- the reaction Mo(CH3)Cl2* → Mo(CH3)Cl* + Cl* on Mo(110): harmonic transition-state theory on r²SCAN+rVV10//rev-vdW-DF2 (remark: the same calculation in rev-vdW-DF2 missed its lab check on barriers) log10 of the rate constant of the forward reaction in s⁻¹ at 200 °C 11.5, log10 of the rate constant of the forward reaction in s⁻¹ at 300 °C 11.7, log10 of the rate constant of the forward reaction in s⁻¹ at 400 °C 11.9, log10 of the backward rate constant in site⁻¹ s⁻¹ at 300 °C and unit coverages 4.9
- reaction Ru(dmbd)* + O* → Ru* + CH3C(CH2)C(CH2)(CH3)O* on Ru(0001), dmbd: 2,3-dimethylbutadiene: harmonic transition-state theory on optB88-vdW//rev-vdW-DF2 (remark: the same calculation in rev-vdW-DF2 missed its lab check on barriers; the saddle is only one stage's, and another may be higher; DFT didn't follow the whole path) log10 of the forward rate constant in site⁻¹ s⁻¹ at 200 °C and unit coverages -16.3, log10 of the forward rate constant in site⁻¹ s⁻¹ at 300 °C and unit coverages -11.4, log10 of the forward rate constant in site⁻¹ s⁻¹ at 400 °C and unit coverages -8.0, log10 of the backward rate constant in site⁻¹ s⁻¹ at 300 °C and unit coverages 1.2
- reaction Ir(EtCp)* → Ir* + (EtCp)* on Ir(111): harmonic transition-state theory on optB88-vdW//rev-vdW-DF2 (remark: the same calculation in rev-vdW-DF2 missed its lab check on barriers; the saddle has no imaginary mode on a rigid slab; DFT didn't follow the whole path) log10 of the rate constant of the forward reaction in s⁻¹ at 200 °C -7.8, log10 of the rate constant of the forward reaction in s⁻¹ at 300 °C -4.5, log10 of the rate constant of the forward reaction in s⁻¹ at 400 °C -2.2, log10 of the backward rate constant in site⁻¹ s⁻¹ at 300 °C and unit coverages 3.3
- reaction Rh(acac)(cod)* → Rh(CH3C(O)CHC(CH2)O)(cod)* + H* on Rh(111) precovered with 10.2 Si per nm², 1.57 nm² cell, acac: acetylacetonate, cod: 1,5-cyclooctadiene: harmonic transition-state theory on rev-vdW-DF2 (remark: this method missed its lab check on clean surfaces' barriers; a bond is so stretched that an adsorbate may be little more than its pieces; an adsorbed state may be short-lived; the barrier may be far too high, as the path may not begin at the reactant's lowest pose; only an estimate, as no saddle converged; may be too fast, as any rise to the separated fragments isn't counted) log10 of the rate constant of the forward reaction in s⁻¹ at 200 °C -0.9, log10 of the rate constant of the forward reaction in s⁻¹ at 300 °C 1.4, log10 of the rate constant of the forward reaction in s⁻¹ at 400 °C 3.0